DFT results

| Formula | Case | Theory | Remark | Result |
|---|---|---|---|---|
| aqueous cleavage of the Sn-O bond of Sn(OH)3-OZn(OH)(H2O)2 (a cluster model of an oxide of In, Ga, Zn or Sn, such as IGZO or ITO) by acid hydrolysis with H3O⁺ | with 3 extra water molecules treated explicitly, 1 mol L⁻¹ etchant, via hydrolysis | ωB97M-V/SMD//B3LYP-D4 | this method missed its lab check; includes the metal's uptake of water; the metal may hold too few waters; forms with a further bridge, which can be much lower, were left out | Gibbs free energy of the reactant complex relative to the separated reactants at 25 °C -141.0 kJ mol⁻¹; G_rel(TS) referenced to separated reactants, Sn-O bond cleavage plus H transfer, 25 °C -87.7 kJ mol⁻¹; ΔGPC relative to isolated reactants (T = 25 °C) -114.3 kJ mol⁻¹ |
| cleavage of the indium-nitrogen (In-N) bond of the InN model cluster InCl2(H2O)-NHIn(OH)2(H2O) by H2O2 in water, the O-O bond of H2O2 remaining whole | with 3 extra explicit water molecules and 1 M etchant, route where the new group first attaches to the metal | ωB97M-V/C-PCM//B3LYP-D4 | this method missed its lab check; includes the metal's uptake of water; the metal may hold too few waters; forms with a further bridge, which can be much lower, were left out | Gibbs free energy of the reactant complex relative to the separated reactants at 25 °C -47.0 kJ mol⁻¹; ΔG at 25 °C from the separated reactants to the first transition state (In–O bond formation with hydrogen transfer) -40.5 kJ mol⁻¹; G_rel of the intermediate after coordination of a new non-water ligand to the metal and before bond cleavage (25 °C, reference: separated reactants) -55.7 kJ mol⁻¹; ΔG_TS2 (In-N breaking + 2 H transfers, T = 25 °C, relative to the free reactants) 4.8 kJ mol⁻¹; ΔGPC relative to isolated reactants (T = 25 °C) -73.2 kJ mol⁻¹ |